Computed values

Task: estimate the DD-PBE0 on HSE06 geometries result for an Al_Ga-Vac_Ga pair in β-Ga2O3 (charge -1, spin 1, on the Ga site with 4 O at a mean 1.84 Å and the Ga site with 4 O at a mean 1.84 Å, about C2h symmetry, nucleus: Al with 6 O at 1.91 to 1.98 Å, part of the defect, 3.73 Å from the atom with the most spin) (remark: the isotropic part lacks core polarization).
Answer: ²⁷Al Fermi contact coupling A_iso -0.57 MHz and b(²⁷Al) = (A_∥ − A_iso)/2 0.40 MHz

Task: estimate the r2SCAN result for diffusion of interstitial palladium in orthorhombic NiSi (space group Pnma) (cell setting with b < a < c) (remark: not checked against measurements).
Answer: energy barrier for migration parallel to [010] 2.59 eV, in-plane migration barrier, (100) plane 2.64 eV, migration energy for three-dimensional diffusion 2.73 eV, highest saddle-point energy along the Pd diffusion path relative to bulk Pd 3.37 eV, energy of the true interstitial relative to the lowest-energy configuration, in which it occupies a host site 1.71 eV and migration barrier for purely interstitial diffusion, without occupying a host lattice site 1.38 eV

Task: estimate the r2SCAN on r2SCAN+rVV10 geometries result for a Ru atom (bonded to 4 O) of intact adsorbed RuO4 on fluorinated monoclinic HfO2(-111) with a surface F density of 18.3 × 10¹⁴ cm⁻² (θ = 0.76 nm⁻²) (remark: the surface is metastable, as it has a lower form; a bond of the surface opens).
Answer: initial-state Bader charge of Ru (no core hole) 2.24 e

Q: What does PBE0-D3(BJ)//ωB97X-D3(BJ) give for the gas-phase dissociative ionization e⁻ + SiHEt → SiEt + H⁺ + 2 e⁻ (remark: not checked against measurements)?
A: The reaction threshold energy from thermochemistry at 0 K is 16.72 eV.

Q: What does r2SCAN+rVV10 give for polar o-HfO2 co-doped with cation-site V (12.5%) and anion-site N (6.25%) (fully relaxed, single Hf28V4O60N4 SQS)?
A: The effective coordination number of V is 4.0, the average bond distance of V to its bonded neighbors is 1.811 Å, the effective coordination number of Hf is 6.4, the average bond distance of Hf to its bonded neighbors is 2.117 Å, the effective coordination number of O is 3.1 and the average bond distance of O to its bonded neighbors is 2.092 Å.

Task: estimate the ωB97M-V//ωB97X-D3(BJ) result for the gas-phase dissociative electron attachment e⁻ + Ti(NH2)2(NMe2)2 → Ti(NH2)2(NMe2)⁻ + NMe2 (remark: not checked against measurements; a ground state's spin is unsure; spin-contaminated).
Answer: reaction threshold energy from thermochemistry at 0 K 3.17 eV

Task: estimate the PBEsol on r2SCAN geometries result for an additional cobalt atom in the amorphous InGaZnO4 matrix (E_F − E_VBM = E_g/2) (remark: not checked against measurements; a learned potential made the glass).
Answer: charge state with the lowest formation energy 3 e

Task: estimate the CCSD(T)//ωB97X-D3(BJ) result for the gas-phase dissociative ionization e⁻ + SiH2(NMe2) → SiH2⁺ + NMe2 + 2 e⁻ (remark: not checked against measurements).
Answer: reaction threshold energy from thermochemistry at 0 K 12.08 eV

Q: What does RPBE//rev-vdW-DF2 give for the reaction H2O* + O* → 2 OH* on Mo(110) precovered with 10.7 O per nm² (in-plane cell area 1.12 nm²) (remark: the layer rearranges into a lower form than its reference; the layer has a lower arrangement that the search missed)?
A: The transition-state energy relative to the separately adsorbed reactants is 0.50 eV.

Q: What does harmonic transition-state theory on optB88-vdW//rev-vdW-DF2 give for the reaction Ru(acac)2(CO)2* + H* → Ru(acac)(CO)2* + Hacac* on Ru(0001) precovered with 5.0 H per nm² (1.59 nm² cell, Hacac: acetylacetone (enol), acac: acetylacetonate) (remark: the same calculation in rev-vdW-DF2 missed its lab check on clean surfaces' barriers; the search may have missed a lower arrangement of the layer; only an estimate, as no saddle converged; may be too fast, as any rise to the separated fragments isn't counted)?
A: The lg(k_f/s⁻¹) at 200 °C, site-normalised, unit coverages is -0.3, the lg(k_f/s⁻¹) at 300 °C, site-normalised, unit coverages is 2.2 and the lg(k_f/s⁻¹) at 400 °C, site-normalised, unit coverages is 4.0.

Task: estimate the r2SCAN+rVV10//rev-vdW-DF2 result for CH3CH2I* dissociation to CH2CH2I* + H* at the (111) surface of iridium (remark: not checked against measurements).
Answer: surface reaction energy ΔE, each adsorbate in its own cell -0.26 eV

Q: What does transition-state theory on ωB97M-V//r2SCAN+rVV10 give for the reaction O-H* + Ir(acac)3 → O-Ir(acac)2* + Hacac (Ir(acac)3 = tris(acetylacetonato)iridium) at a full inhibitor layer of (dimethylamino)trimethylsilane (bound by SiMe3(NMe2) + H* → SiC3H9* + C2H7N; 2.8 per nm²), less one molecule per cell, on a-SiO2 slab with 4.1 surface OH per nm² (lateral cell area 1.45 nm², under 10 Pa of gas) (remark: not checked against measurements; one patch of a glass that a learned potential made; the slab has a lower form; with estimated vibrations)?
A: The Arrhenius activation energy for product desorption into the gas phase at 250 °C is 1.13 eV and the log10 k_des (k_des in s⁻¹) for the gaseous product at 250 °C is 6.9.

Q: What does r2SCAN give for a Ga atom (with a share of the trapped electrons; neighbours O at 1.91, 1.93 and 1.94 Å; nearest metal Zn at 2.57 Å; 1.86 Å from the defect) at an O vacancy (charge 0; the missing O was bonded to 1 In, 2 Ga and 1 Zn; nearest metals Zn at 1.7 Å, Ga at 1.8 Å, Ga at 1.9 Å, In at 2.5 Å and Zn at 3.7 Å) in low-density a-InGaZnO4 (ρ = 5.24 g/cm³) (remark: such values missed their lab check; a learned potential made the glass)?
A: The ⁷¹Ga quadrupolar coupling constant C_Q is -16.9 MHz and the asymmetry parameter of the nuclear quadrupole interaction is 0.71.

Task: estimate the LAK + Boltzmann transport with a constant mean free path result for cubic YCu (space group Pm-3m) (DFT-r2SCAN optimised crystal structure) (remark: the same calculation in r2SCAN missed its lab check).
Answer: apparent carrier concentration from the magnitude of the mean Hall coefficient at 295 K 5.88 ×10²² cm⁻³ and Hall mobility per nanometre of carrier mean free path (T = 295 K) 0.949 cm²/(V s)

Task: estimate the r2SCAN + a Boltzmann size-effect model result for CsCl-type CuBe (monocrystalline, zero surface specularity, mean over crystallographic orientations) (remark: not checked against measurements; its bulk resistivity comes from a calculation that missed its lab check).
Answer: electrical resistivity at T = 295 K for a square cross-section interconnect line with 5 nm width 16.4 μΩ·cm, electrical resistivity at T = 295 K for a square cross-section interconnect line with 10 nm width 10.1 μΩ·cm, electrical resistivity at T = 295 K for a square cross-section interconnect line with 20 nm width 6.85 μΩ·cm and electrical resistivity at T = 295 K for a square cross-section interconnect line with 50 nm width 4.96 μΩ·cm

Task: estimate the r2SCAN ΔSCF on r2SCAN+rVV10 geometries result for a Cl atom (bonded to Ta, and to Si of the surface; one of 2 alike) of intact adsorbed TaCl5 on bare CoSi2(111) slab whose topmost trilayer is Si–Co–Si (θ = 0.91 nm⁻²) (remark: not checked against measurements; at best metastable, as a reacted form is lower).
Answer: Cl 2p3/2 binding energy shift relative to Cl bonded to Ta in gas-phase TaCl5 (2.32 Å from its heavy neighbor), with the adsorbate-free surface's work function added -1.32 eV, initial-state part of the Cl 2p3/2 shift (relative to Cl bonded to Ta in gaseous TaCl5, 2.32 Å from its heavy neighbour, after adding the adsorbate-free surface's work function) 1.02 eV and final-state (screening) part of the Cl 2p3/2 shift (relative to Cl bonded to Ta in gaseous TaCl5, 2.32 Å from its heavy neighbour, after adding the adsorbate-free surface's work function) -2.34 eV

Task: estimate the CCSD(T)//PBE0-D3(BJ) result for the gas-phase reaction Si(NHiPr)(OMe)3 → Si(NH2)(OMe)3 + propene (remark: not checked against measurements).
Answer: one-step activation enthalpy at 298 K 300.4 kJ mol⁻¹

Task: estimate the PBEsol result for Sb in place of Si at the CoSi(001) (B20) / TiN(111) (Ti-terminated) coincidence interface (1 solute per 1.15 nm², 6:15 surface unit cell match, twist angle 0°, TiN strain 1.5% and -2.4%) (remark: the same calculation in r2SCAN missed its lab check; an idealized interface, with no sites tried inside the TiN; the interface was relaxed in a higher electronic state; the conductor would break within itself first).
Answer: change in Griffith work of interfacial separation per solute atom (Rice-Wang, negative if embrittling), solute on the TiN fracture surface -0.41 eV

Task: estimate the PBEsol result for Al_Mo-V_Mo pair in monoclinic Al8Mo3 (space group C2/m) (β = 101°) (remark: not checked against measurements).
Answer: binding energy (energy cost of separating the pair) for Mo vacancy and Al on Mo's site 0.27 eV

Task: estimate the r2SCAN-D4//ωB97X-D3(BJ) result for Mo(CF3)F5 → Mo(CF3)F4 + F (gas phase) (remark: not checked against measurements).
Answer: ΔE_diss(0 K) 3.89 eV

Task: estimate the r2SCAN+rVV10 result for a polar o-phase (Pca21) ZrO2 (111) film with 8 layers of metal ions and vacuum on both sides (c as the polar axis, unpassivated) (remark: not checked against measurements).
Answer: polar displacement at the film centre normalised to bulk, projected on the bulk polarisation direction 73 %, magnitude of the in-plane cation–anion polar displacement at the film center 0.216 Å and polar cation shift u_⊥ w.r.t. anions (film center, toward the + face) 0.062 Å

Q: What does ωB97M-V//ωB97X-D3(BJ) give for gaseous Ir(NMe2)2⁻ (anion of: bis(dimethylamido)iridium)?
A: The spin degeneracy of the electronic ground state is 1.

Q: What does r2SCAN+rVV10 give for one H2O molecule in a-SiOₓ (x = 1.75, Si40O70 model) (at the TS, bottleneck of one cell, ring = 7 Si + 6 O, d(bottleneck center–nearest atom) = 1.98 Å in the unperturbed host, guest–host d_min = 1.80 Å for H···O) (remark: the glass is a bond-switching model)?
A: The QTAIM charge of the molecule is -0.02 e, the maximum bond length in the molecule is 0.969 Å, the maximum displacement d_max of any glass atom is 0.59 Å and the strain energy of the glass network is 0.48 eV.

Q: What does B2GP-PLYP-D3(BJ)//ωB97X-D3(BJ) give for the gas-phase dissociative electron attachment e⁻ + AcOnBu → nBu + OAc⁻ (parent molecule: butyl acetate) (remark: not checked against measurements)?
A: The reaction threshold energy from thermochemistry at 0 K is 0.54 eV.